Calculated properties

Formula & Symmetry & Method & Result \\
\hline
ZrNi$_{6}$Si$_{4}$ & P$\bar{6}$m2 & LDA & cell volume per atom 11.7 Å^3/atom \\
ScVSi & P4/nmm & optB88-vdW & magnetic moment 0.15 μB per atom \\
AuCu$_{2}$Zn & P4/mmm & HSE06 & cell volume per atom 14.0 Å^3/atom \\
ZrRhPdCu & Pmmm & HSE06 & electronic DOS in a window of about ±0.2 eV centered on the Fermi energy 0.157 states/eV per atom; average Fermi velocity 5.107 10⁵ m/s; G$_{Hill}$ 82.06 GPa; VRH Young's modulus 213.9 GPa; VRH Poisson's ratio 0.303; polycrystalline longitudinal sound velocity 5.377 km/s \\